Task: estimate the RPBE on rescaled r²SCAN geometries result for a freestanding 0.71-nm-thick (111)-oriented thin film of cubic Au (Fm$\bar{3}$m) (3 atomic layers, with 6.8 H atoms/nm² adsorbed in an ordered layer on the top face) (remark: not checked against measurements).
Answer: hydrogen adsorption energy ΔE$_{ads}$ per adatom (referenced to ½ H$_{2}$, negative if favorable, without zero-point correction) 0.30 eV